Simulation summary

According to HSE06, TaW<sub>3</sub>GeSi<sub>7</sub> [P4mm, No. 99] has an elastic stiffness c33 of 530.5 GPa, an elastic stiffness c44 of 220.8 GPa and a Poisson's ratio (Voigt–Reuss–Hill average) of 0.196.
At the PBEsol level, Cs<sub>4</sub>PtO<sub>4</sub> [I4/m, No. 87] shows an elastic stiffness c33 of 43.32 GPa, an elastic stiffness c44 of 3.58 GPa, a Poisson's ratio (Voigt–Reuss–Hill average) of 0.352, a polycrystalline longitudinal sound velocity of 2.330 km s⁻¹, an aggregate shear-wave velocity V<sub>S</sub> of 1.113 km s⁻¹ and a Debye temperature Θ<sub>D</sub> from the average sound velocity of 129.9 K.
At the PBEsol level, Hf<sub>2</sub>Ta<sub>3</sub>Nb<sub>2</sub>C<sub>7</sub> [R-3m, No. 166] shows an elastic stiffness c33 of 554.8 GPa, an elastic stiffness c44 of 255.8 GPa and a Poisson's ratio (Voigt–Reuss–Hill average) of 0.213.
At the PBEsol level, YHf<sub>2</sub>N<sub>3</sub> [P-3m1, No. 164] shows an elastic stiffness c33 of 437.3 GPa, an elastic stiffness c44 of 188.8 GPa, a Poisson's ratio (Voigt–Reuss–Hill average) of 0.219, a polycrystalline longitudinal sound velocity of 6.492 km s⁻¹, an aggregate shear-wave velocity V<sub>S</sub> of 3.894 km s⁻¹ and a Debye temperature Θ<sub>D</sub> from the average sound velocity of 557.2 K.